## antipolar orthorhombic (Pbca) ZrO2 with Ga on 6.25% of the cation sites and Ta on 6.25% of the cation sites, stress-free, one quasi-random Zr28Ga2Ta2O64 cell
r²SCAN+rVV10 results
volume per cation site: 33.12 Å^3

## lutetium-doped wurtzite Al0.67Sc0.33N (4.17% of cation sites), zero external stress, single Al30Sc16Lu2N48 SQS cell, lowest-lying free (unconstrained) switching path found, 48-f.u. cell
r²SCAN+rVV10 results
transition-state cell volume normalized per cation site: 23.65 Å^3
lattice parameter ratio c/a of the transition-state structure: 1.509
computed E_gap (at the transition state): 3.20 eV